DFT results

We ran r2SCAN on the (011) surface of SrLa3Mn3AlSi4B12 (P1) and found that its surface energy γ is 1.34 J m⁻². When the (110) surface plane of LiZnIn<sub>3</sub>Bi<sub>4</sub> (No. 111) is calculated with r2SCAN+rVV10, the surface energy γ is 0.45 J m⁻². We ran r2SCAN on the (20-25) surface plane of LiGe (No. 166) and found that its surface energy γ is 0.42 J m⁻². When the (001) surface of Nb8V10Sn5SbH2 (Pmmm) is calculated with PBEsol, the surface energy γ is 1.66 J m⁻². When the (0001) surface plane of Hf<sub>2</sub>Ni<sub>9</sub>Sn (No. 164) (without spin polarization) is calculated with PBEsol, the surface energy γ is 1.98 J m⁻². We ran r2SCAN+rVV10 on the (100) surface plane of Cs<sub>10</sub>CrAs<sub>14</sub>O<sub>4</sub>I<sub>2</sub> (No. 1) (without spin polarization) (remark: perhaps lowered by a distortion) and found that its surface energy γ is 0.21 J m⁻². When the (001) surface plane of perovskite InCrO<sub>3</sub> is calculated with r2SCAN, the surface energy γ is 1.72 J m⁻². When the (010) surface plane of MgBeAl<sub>4</sub>Si<sub>2</sub>N<sub>8</sub> (No. 1) is calculated with r2SCAN, the surface energy γ is 1.89 J m⁻². When the (110) surface plane of half-Heusler LiMgBi is calculated with r2SCAN+rVV10, the surface energy γ is 0.58 J m⁻². We ran r2SCAN+rVV10 on the (110) surface plane of palladium(II) disulfate (PdS<sub>2</sub>O<sub>7</sub>) (No. 63) and found that its surface energy γ is 0.17 J m⁻². We ran r2SCAN+rVV10 on the (01-15) surface plane of HfSnSe<sub>3</sub> (No. 148) and found that its surface energy γ is 0.38 J m⁻². When the (100) surface plane of In<sub>4</sub>Sb<sub>3</sub>As (No. 215) is calculated with r2SCAN+rVV10, the surface energy γ is 0.68 J m⁻². When the (100) surface of RbSb (P212121) is calculated with r2SCAN+rVV10, the surface energy γ is 0.27 J m⁻². When the (130) surface plane of vanadyl arsenate (VO(AsO<sub>4</sub>)) (No. 9) is calculated with r2SCAN (remark: may be polar), the surface energy γ is 0.37 J m⁻². When the (001) surface plane of Sr<sub>2</sub>ScO<sub>3</sub>Cl (No. 113) is calculated with r2SCAN+rVV10, the surface energy γ is 0.29 J m⁻². When the (101) surface of Ca2ZrS4 (Pbam) is calculated with r2SCAN+rVV10, the surface energy γ is 0.77 J m⁻². We ran r2SCAN on the (107) surface plane of Y<sub>7</sub>Mg<sub>2</sub>H<sub>10</sub> (No. 139) and found that its surface energy γ is 1.01 J m⁻². When the (001) surface plane of Mn<sub>7</sub>W<sub>2</sub>N<sub>9</sub> (No. 5) is calculated with r2SCAN, the surface energy γ is 1.72 J m⁻². We ran PBEsol on the (110) surface plane of Ac<sub>2</sub>CoN<sub>2</sub> (No. 139) and found that its surface energy γ is 0.82 J m⁻². When the (001) surface plane of MoSiO<sub>5</sub> (No. 85) is calculated with r2SCAN, the surface energy γ is 0.19 J m⁻². When the (001) surface plane of Cu<sub>3</sub>FeIn<sub>2</sub>Te<sub>6</sub> (No. 115) is calculated with r2SCAN+rVV10, the surface energy γ is 0.32 J m⁻². We ran r2SCAN on a (011) slab of La2FeMoO6 (lanthanum iron molybdenum oxide) (P21/c) (remark: may be polar) and found that its surface energy γ is 1.21 J m⁻². When the (100) surface plane of Ni<sub>5</sub>ZrO<sub>4</sub>(BO<sub>3</sub>)<sub>2</sub> (No. 26) is calculated with r2SCAN, the surface energy γ is 1.13 J m⁻². We ran r2SCAN on an ordered Rb0.25K0.5Li0.25Ge0.75Si0.25(100) slab (Pmn21, no. 31) and found that its surface energy γ is 0.33 J m⁻². When the (10-10) surface plane of D024 HfPt<sub>3</sub> (No. 194) is calculated with r2SCAN, the surface energy γ is 2.20 J m⁻². When the (104) surface plane of Ni<sub>4</sub>Pd<sub>3</sub>Cu (No. 99) is calculated with r2SCAN, the surface energy γ is 1.78 J m⁻². We ran r2SCAN on the (331) surface plane of Sc<sub>4</sub>NiZn (No. 216) (without spin polarization) and found that its surface energy γ is 1.48 J m⁻². We ran r2SCAN on the (111) surface of Ti2NiB3 (Pmmm) (no spin) and found that its surface energy γ is 3.01 J m⁻². We ran r2SCAN+rVV10 on the (101) surface of SnTeSe (P21/m) and found that its surface energy γ is 0.32 J m⁻². We ran r2SCAN+rVV10 on the (111) surface plane of mercury(II) selenide (HgSe) (No. 62) and found that its surface energy γ is 0.31 J m⁻². We ran r2SCAN on the (210) surface plane of FeBeSi (No. 62) (without spin polarization) and found that its surface energy γ is 2.36 J m⁻². We ran r2SCAN on the (111) surface of Sr2MgGe2O7 (P-421m) and found that its surface energy γ is 1.06 J m⁻².